DFT results

Crystal, System, Functional, Remark, Principal ⁶⁹Ga hyperfine value (smallest in size) [MHz], Principal ⁶⁹Ga hyperfine value (middle in size) [MHz], Principal ⁶⁹Ga hyperfine value (largest in size) [MHz]
GaN, "N_i–Fe_Ga, charge +1, spin 5/2, about C1 symmetry, nucleus: Ga with 4 N at 1.94 to 1.95 Å, 3.16 Å from the atom with the most spin", HSE06, a state with opposed spins is lower; not HSE06's ground state; the isotropic part lacks core polarization, 5.01, 5.52, 8.08